First-principles data

With r2SCAN+rVV10, we obtain for a neutral Mo-on-I antisite (site 2 of 4) in MoI3 (Pmmn) (32-atom cell, Mo-rich) a formation energy E_f of 3.8 eV. With DFT (PBEsol), we obtain for the v_{S}⁰ defect (site 2 of 6) in triclinic cadmium monosulfide (#1) (cadmium-rich, 36 atoms/cell) a formation energy E_f of 1.5 eV.